Computed values

Si_2O≡Si dangling bond near the Si(001)/HfO$_2$ interface, 0.5 Å inside the Si from interface 1, where its top (001) surface meets HfO$_2$ / HSE06 (remark: one site in one model; this method failed its lab check) / ε(+1/0) − E$_{VBM}$, Si 0.29 eV / ε(0/-1) − E$_{VBM}$, Si 1.03 eV
O vacancy with added H near the interface of La-doped HfO2/SiO2 on Si(001), 0.2 Å into the amorphous HfO2 from interface 2, the first interface of SiO2 with HfO2 / r²SCAN (remark: one site in one model; the passivant doesn't stay bonded at the defect; includes a wider rearrangement of the stack; its depth differs with its charge; the same calculation in HSE06 missed its lab check) / ε(+3/+1) − E$_{VBM}$, Si 0.28 eV
H_i in the interfacial region of Si$_3$N$_4$ on Si(001), 7.2 Å into Si, measured from interface 1, 2 Si bonds (q = +1), 1 Si bonds (q = -1) / HSE06 (remark: one site in one model; this method missed its lab check) / ε(+1/-1) − E$_{VBM}$, Si 0.81 eV / (+1/-1) charge transition level below the CBM of Si 0.32 eV / (+1/-1) charge transition level above the a-Si$_3$N$_4$ VBM 2.36 eV / depth of the (+1/-1) defect level below the conduction band edge of amorphous Si$_3$N$_4$ 2.08 eV
vacant Si site near the boundary between Si$_4$O$_5$N$_2$ and a Si(001) substrate, 8.9 Å on the Si side of interface 2, site bonded to 4 Si atoms / TASK (remark: one site in one model; a nearby site is lower; a lower state of another sort isn't counted; the defect moves or rebonds away from this site; the same calculation in HSE06 missed its lab check) / ε(-1/-2) − E$_{VBM}$, Si 0.81 eV
O vacancy near the interfaces of Hf$_{0.5}$Zr$_{0.5}$O$_2$ over SiO$_2$ on Si(001), 2.6 Å into the amorphous SiO2 from interface 3, the second interface of SiO2 with Hf0.5Zr0.5O2, at a site bonded to 1 Hf + 1 Si / r²SCAN (remark: one site in one model; one charge is only metastable; the same calculation in HSE06 missed its lab check) / ε(+2/+1) − E$_{VBM}$, Si -0.01 eV
oxygen vacancy near the interface of silicon (110) with SiO$_2$, layer: amorphous SiO$_2$, distance from interface 2: 5.5 Å, bonded atoms: 2 Si / r²SCAN (remark: one site in one model; one charge is only metastable; the same calculation in HSE06 missed its lab check) / ε(+1/0) − E$_{VBM}$, Si -1.79 eV
V_O–H complex near the Si(001)/Al$_2$O$_3$ interface, 0.2 Å into the amorphous Al2O3 from interface 1, the upper (001) face of Si against Al2O3 / HISS (remark: one site in one model; its depth differs with its charge; the same calculation in HSE06 missed its lab check) / ε(+1/-1) − E$_{VBM}$, Si 1.17 eV